orthorhombic Hf₂CN (Pmma, #51) was studied in GGA-PBEsol, where its electronic density of states near the Fermi level (within about 0.2 eV) equals 0.360 states/eV per atom.